We ran HSE06 on HgCd$_{2}$Mg$_{3}$Te$_{6}$ (Cm, No. 8) (uniaxially strained by -1.5% along [100]) and found that its average volume per atom is 34.4 Å3/atom. When C6H10INO2 (P-1) (at 2 GPa) is calculated with DD-r2SCANH, the computed minimum direct band gap is 6.412 eV. When BaPbSn2O6 (Pmm2) (-3% biaxial strain in the (010) plane) is calculated with TPSS, the electron effective mass is 0.26 m_0. We ran LAK on HfTaGe (P4/nmm) (at 7.5 GPa) and found that its density of states within about 0.2 eV of the Fermi energy is 0.310 states/eV per atom. When VPt2S6 (P-3m1) is calculated with r2SCAN+D3(BJ), the magnetic moment per atom is 0.12 μ_B/atom. We ran r²SCAN on GaAl$_{2}$In$_{3}$N$_{5}$Sb (Cm, No. 8) and found that its average volume per atom is 16.1 Å3/atom. When Sn$_{3}$PtSr (I4mm, No. 107) is calculated with PET-OMat-S (machine-learned potential), the elastic modulus C$_{44}$ is 13.81 GPa, the isotropic Poisson ratio (VRH) is 0.372, the longitudinal sound velocity v$_{l}$ (polycrystalline) is 3.285 km s⁻¹, the S-wave velocity of the polycrystalline material is 1.482 km s⁻¹ and the elastic Debye temperature θ$_{D}$ is 165.7 K. We ran PBEsol on Rh$_{3}$NdB (Pm-3m, No. 221) and found that its highest spin moment of any atom is 2.767 Bohr magnetons. Experiment gives unstrained BaZrO3 (cubic perovskite, Pm-3m) a smallest direct gap of 5.3 eV (Gamma-Gamma). When BaZrO3 (I4/mcm) (+4.5% shear strain between [100] and [001]) is calculated with PBEsol, the computed minimum direct band gap is 3.160 eV. We ran PET-OMat-S (machine-learned potential) on CuLa$_{3}$ (Imm2, No. 44) and found that its average volume per atom is 30.6 Å3/atom. We ran HSE06 on MnPt$_{6}$Co$_{4}$Fe (Pmm2, No. 25) (remark: doubtful: it relaxed to a cell whose proportions differ from the given one's by over 8%) and found that its enthalpy of formation is -0.57 eV atom⁻¹. When ZnUBa$_{2}$O$_{6}$ (Fm-3m, No. 225) (biaxial ε$_{∥}$ = +3%, (001) plane) is calculated with HISS, the computed minimum direct band gap is 4.437 eV. We ran PBEsol on SrHOCl (P6$_{3}$mc, No. 186) and found that its enthalpy of formation is -2.20 eV atom⁻¹. When H$_{8}$N$_{2}$ClF (F-43m, No. 216) is calculated with BEEF-vdW (remark: doubtful), the reciprocal of the direction-averaged inverse hole effective mass is 2.659 m_0. When Al$_{4}$CdSbAs$_{3}$Se (Pm, No. 6) ((100) in-plane biaxial strain of +2.25%, no out-of-plane cell relaxation) is calculated with mBEEF, the electron effective mass is 0.12 m_0. We ran PBEsol on Co$_{4}$Ag (I4/m, No. 87) (biaxial ε$_{∥}$ = -1.5%, (001) plane) and found that its lattice strain perpendicular to the (001) planes is 2.018 %.